Simulation summary

Task: estimate the DFT-r2SCAN result for Sc₂Ti₂ON₂ (space group #166).
Answer: average volume per atom 11.7 Å³ per atom

Q: What does the study of doping limits (r2SCAN, against HSE06's band edges) give for Ba₂Ca(O₂)₃ (space group #15)?
A: The p-type pinning level E_pin − E_VBM is -0.11 eV and the n-type Fermi-level pinning position below the conduction band edge is 2.15 eV.

Q: What does r2SCAN+rVV10 give for CaLaAsTe (space group #123)?
A: The modulus of elasticity in shear is 35 GPa and the E-modulus is 87 GPa.

Q: What does DFT-HSE06 give for MgFe2O4 (space group Imma)?
A: The computed electronic band gap is 2.67 eV.

Task: estimate the DFT-r2SCAN result for Zr2SiAsSe2 (space group P-4m2).
Answer: modulus of elasticity in shear 53 GPa and E-modulus 134 GPa

Q: What does DFT-HSE06 give for TiGe₂O₆ (space group #150)?
A: The computed E_g^SOC is 4.22 eV and the ΔE vs. competing phases is 48 meV atom⁻¹.

Q: What does DFT-r2SCAN give for FeCo₂Ga₄ (space group #139)?
A: The maximum local magnetic moment is 1.96 μB, the saturation magnetic polarisation J_s is 0.03 T and the spin polarization ratio at the Fermi energy (absolute value) is 64 %.

Q: What does r2SCAN+rVV10 give for In₂Ga₃O₆(AsO₄) (space group #147)?
A: The E_form is -1.81 eV atom⁻¹.